Calculated properties

Formula & Case & Theory & Remark & Result \\
\hline
gaseous (cyclopentadienyl)tris(dimethylamido)zirconium (ZrCp(NMe2)3) & Zr atom (bonded to 3 N and 5 C), single molecule in vacuum & r2SCAN+rVV10 & - & shortest bond length Zr-N 2.06 Å; longest bond length Zr-N 2.07 Å; shortest bond length Zr-C 2.54 Å; longest bond length Zr-C 2.59 Å \\
Si(100)-(2×1) slab with one OH at the same end of every dimer in a row and one H at the opposite end & Zr atom (in C11H24N3Zr; bonded to 3 N and 5 C, and to O of the surface) of reacted ZrCp(NMe2)3 (turned into C11H24N3Zr (with H from the slab, on O)), surface concentration Γ = 0.85 nm⁻² & r2SCAN+rVV10 & other products may be lower & shortest bond length Zr-N 2.06 Å; longest bond length Zr-N 2.51 Å; shortest bond length Zr-C 2.52 Å; longest bond length Zr-C 2.56 Å; bond length Zr-O (to the surface) 2.03 Å; height above the adsorbate-free surface's top heavy atom 2.1 Å \\